Simulation summary

| compound | symmetry | method | result |
|---|---|---|---|
| LiPd2In | Fm-3m | r2SCAN | volumetric mass density 8.95 g/cm³; formation energy with respect to competing phases 12 meV atom⁻¹; cohesive energy 3.67 eV per atom; density of states at the Fermi level 0.39 per eV per atom |
| PTeCl9 | #46 | r2SCAN+D4 | volumetric mass density 2.56 g/cm³; formation energy with respect to competing phases -35 meV atom⁻¹ |
| lithium chromium oxide Li4CrO5 | #15 | r2SCAN | volumetric mass density 2.82 g/cm³; formation energy with respect to competing phases 22 meV atom⁻¹; cohesive energy 4.47 eV per atom |
| RbNaTe | P4/nmm | r2SCAN+rVV10 | volumetric mass density 3.57 g/cm³; formation energy with respect to competing phases -47 meV atom⁻¹; cohesive energy 2.70 eV per atom |